## Mg2ZrAl (P4/mmm)
r2SCAN results
electron occupation of the 4d subshell per zirconium atom: 3.7
barycentre of the filled part of the Zr 4d band referenced to the Fermi energy: -1.44 eV
electron occupation of the 3p subshell per aluminum atom: 2.9
barycentre of the filled part of the Al 3p band referenced to the Fermi energy: -2.24 eV

## FePd9Ag2 (P4/mmm)
r2SCAN results
electron occupation of the 3d subshell per iron atom: 6.3
barycentre of the filled part of the Fe 3d band referenced to the Fermi energy: -4.12 eV
electron occupation of the 4d subshell per palladium atom: 9.3
barycentre of the filled part of the Pd 4d band referenced to the Fermi energy: -2.52 eV
electron occupation of the 4d subshell per silver atom: 9.8
barycentre of the filled part of the Ag 4d band referenced to the Fermi energy: -4.33 eV

## Cs2AuTaS4 (Fddd)
r2SCAN+rVV10 results
electron occupation of the 5p subshell per cesium atom: 6.0
Cs 5p-band center vs. VBM (occupied states): -7.93 eV
electron occupation of the 5d subshell per gold atom: 9.5
Au 5d-band center vs. VBM (occupied states): -3.37 eV
electron occupation of the 5d subshell per tantalum atom: 3.8
electron occupation of the 3p subshell per sulfur atom: 4.7

## Sc4In3Ge (Pmm2)
r2SCAN results
electron occupation of the 3d subshell per scandium atom: 1.8
barycentre of the filled part of the Sc 3d band referenced to the Fermi energy: -1.36 eV
electron occupation of the 5s subshell per indium atom: 1.2
barycentre of the filled part of the In 5s band referenced to the Fermi energy: -5.72 eV
electron occupation of the 5p subshell per indium atom: 2.5
barycentre of the filled part of the In 5p band referenced to the Fermi energy: -2.22 eV

## Zr2FeRh (P4/mmm)
r2SCAN results
electron occupation of the 4d subshell per zirconium atom: 3.0
barycentre of the filled part of the Zr 4d band referenced to the Fermi energy: -2.55 eV
electron occupation of the 3d subshell per iron atom: 6.9
barycentre of the filled part of the Fe 3d band referenced to the Fermi energy: -1.83 eV
electron occupation of the 4d subshell per rhodium atom: 8.3
barycentre of the filled part of the Rh 4d band referenced to the Fermi energy: -3.20 eV

## FeCrF6 (R-3)
r2SCAN+U results
electron occupation of the 3d subshell per iron atom: 5.5
Fe 3d-band center vs. VBM (occupied states): -6.30 eV
electron occupation of the 3d subshell per chromium atom: 3.8
Cr 3d-band center vs. VBM (occupied states): -2.00 eV
electron occupation of the 2p subshell per fluorine atom: 5.6
F 2p-band center vs. VBM (occupied states): -3.60 eV

## La2Cu4AuSi3 (P-4m2)
r2SCAN results
electron occupation of the 5d subshell per gold atom: 9.6
barycentre of the filled part of the Au 5d band referenced to the Fermi energy: -5.17 eV
electron occupation of the 3p subshell per silicon atom: 3.2
barycentre of the filled part of the Si 3p band referenced to the Fermi energy: -2.92 eV

## LaYNi3 (Cmcm)
r2SCAN results
electron occupation of the 5d subshell per lanthanum atom: 2.3
barycentre of the filled part of the La 5d band referenced to the Fermi energy: -2.52 eV
electron occupation of the 4f subshell per lanthanum atom: 0.2
barycentre of the filled part of the La 4f band referenced to the Fermi energy: -1.91 eV
electron occupation of the 4d subshell per yttrium atom: 2.1
barycentre of the filled part of the Y 4d band referenced to the Fermi energy: -2.07 eV

## Y3Pd20Ge6 (Fm-3m)
r2SCAN results
electron occupation of the 4p subshell per germanium atom: 2.8
barycentre of the filled part of the Ge 4p band referenced to the Fermi energy: -4.25 eV

## TiTeSe (P2/m)
r2SCAN+rVV10 results
electron occupation of the 3d subshell per titanium atom: 2.7
barycentre of the filled part of the Ti 3d band referenced to the Fermi energy: -2.66 eV
electron occupation of the 5s subshell per tellurium atom: 1.8
barycentre of the filled part of the Te 5s band referenced to the Fermi energy: -11.18 eV
electron occupation of the 5p subshell per tellurium atom: 4.3
barycentre of the filled part of the Te 5p band referenced to the Fermi energy: -2.71 eV

## Ni4Pd5Cu (P4/mmm)
r2SCAN results
electron occupation of the 3d subshell per nickel atom: 8.7
barycentre of the filled part of the Ni 3d band referenced to the Fermi energy: -1.99 eV
electron occupation of the 4d subshell per palladium atom: 9.3
barycentre of the filled part of the Pd 4d band referenced to the Fermi energy: -3.17 eV
electron occupation of the 3d subshell per copper atom: 9.8
barycentre of the filled part of the Cu 3d band referenced to the Fermi energy: -2.31 eV

## Na2CuPt2O6 (C2/m)
r2SCAN+U results
electron occupation of the 3d subshell per copper atom: 9.2
Cu 3d-band center vs. VBM (occupied states): -3.43 eV
electron occupation of the 5d subshell per platinum atom: 7.7
Pt 5d-band center vs. VBM (occupied states): -3.52 eV
electron occupation of the 2p subshell per oxygen atom: 5.0
O 2p-band center vs. VBM (occupied states): -3.53 eV

## FeNi2RhN (P4/mmm)
r2SCAN results
electron occupation of the 2p subshell per nitrogen atom: 4.4
barycentre of the filled part of the N 2p band referenced to the Fermi energy: -6.51 eV

## LaUPu2O8 (Pmmm)
r2SCAN+U results
electron occupation of the 2p subshell per oxygen atom: 4.7
O 2p-band center vs. VBM (occupied states): -3.19 eV

## Sr2AuGa3 (Pmm2)
r2SCAN results
electron occupation of the 5d subshell per gold atom: 9.7
barycentre of the filled part of the Au 5d band referenced to the Fermi energy: -4.81 eV
electron occupation of the 4s subshell per gallium atom: 1.3
barycentre of the filled part of the Ga 4s band referenced to the Fermi energy: -6.32 eV
electron occupation of the 4p subshell per gallium atom: 2.6
barycentre of the filled part of the Ga 4p band referenced to the Fermi energy: -2.15 eV

## C3H4EuN4O3 (P21/c)
r2SCAN+rVV10 results
electron occupation of the 5d subshell per europium atom: 0.8
Eu 5d-band center vs. VBM (occupied states): -7.69 eV
electron occupation of the 4f subshell per europium atom: 7.0
Eu 4f-band center vs. VBM (occupied states): -0.10 eV
electron occupation of the 2p subshell per carbon atom: 1.6
C 2p-band center vs. VBM (occupied states): -9.16 eV

## CsRbAlF6 (P3m1)
r2SCAN results
electron occupation of the 5p subshell per cesium atom: 5.9
barycentre of the filled part of the Cs 5p band referenced to the Fermi energy: -3.88 eV
electron occupation of the 4p subshell per rubidium atom: 6.0
barycentre of the filled part of the Rb 4p band referenced to the Fermi energy: -6.85 eV
electron occupation of the 3p subshell per aluminum atom: 0.5
barycentre of the filled part of the Al 3p band referenced to the Fermi energy: -2.80 eV

## TiS2 (P63mc)
r2SCAN+rVV10 results
electron occupation of the 3d subshell per titanium atom: 2.6
electron occupation of the 3p subshell per sulfur atom: 4.5
S 3p-band center vs. VBM (occupied states): -3.00 eV

## AlTiW2O8 (P-1)
r2SCAN+U results
electron occupation of the 3p subshell per aluminum atom: 0.6
Al 3p-band center vs. VBM (occupied states): -6.00 eV
electron occupation of the 3d subshell per titanium atom: 1.9
Ti 3d-band center vs. VBM (occupied states): -4.95 eV
electron occupation of the 5d subshell per tungsten atom: 3.4
W 5d-band center vs. VBM (occupied states): -4.45 eV

## MgCuAs2 (Fmmm)
r2SCAN results
electron occupation of the 3d subshell per copper atom: 9.8
barycentre of the filled part of the Cu 3d band referenced to the Fermi energy: -3.16 eV
electron occupation of the 4s subshell per arsenic atom: 1.8
barycentre of the filled part of the As 4s band referenced to the Fermi energy: -10.90 eV
electron occupation of the 4p subshell per arsenic atom: 4.0
barycentre of the filled part of the As 4p band referenced to the Fermi energy: -3.34 eV

## La14Co3Au6 (P3m1)
r2SCAN results
electron occupation of the 5d subshell per lanthanum atom: 2.3
barycentre of the filled part of the La 5d band referenced to the Fermi energy: -1.55 eV
electron occupation of the 4f subshell per lanthanum atom: 0.2
barycentre of the filled part of the La 4f band referenced to the Fermi energy: -1.57 eV
electron occupation of the 3d subshell per cobalt atom: 7.9
barycentre of the filled part of the Co 3d band referenced to the Fermi energy: -1.70 eV

## SmPtGa (Pnma)
r2SCAN results
electron occupation of the 5d subshell per samarium atom: 2.1
barycentre of the filled part of the Sm 5d band referenced to the Fermi energy: -2.76 eV
electron occupation of the 5d subshell per platinum atom: 8.9
barycentre of the filled part of the Pt 5d band referenced to the Fermi energy: -3.61 eV
electron occupation of the 4s subshell per gallium atom: 1.2
barycentre of the filled part of the Ga 4s band referenced to the Fermi energy: -6.70 eV

## In3GaSn3 (P-1)
r2SCAN results
electron occupation of the 4p subshell per gallium atom: 1.9
barycentre of the filled part of the Ga 4p band referenced to the Fermi energy: -3.51 eV
electron occupation of the 5s subshell per tin atom: 1.5
barycentre of the filled part of the Sn 5s band referenced to the Fermi energy: -6.77 eV
electron occupation of the 5p subshell per tin atom: 2.4
barycentre of the filled part of the Sn 5p band referenced to the Fermi energy: -2.94 eV

## CrRu5Ga4 (P4/mmm)
r2SCAN results
electron occupation of the 4p subshell per gallium atom: 2.0
barycentre of the filled part of the Ga 4p band referenced to the Fermi energy: -4.02 eV